crystal, space group, theory, spin-wave stiffness constant D [meV Å²], micromagnetic exchange constant [pJ/m]
CaScRuO6, "P-31c, No. 163", DFT (r2SCAN), 554, 1.9
CaNi7O12, Im-3, DFT (r2SCAN), 566, 7.4
HfTaFe, I4mm, DFT (r2SCAN), 982, 6.9
YScGe, "P-62m, No. 189", DFT (r2SCAN), 757, 8.7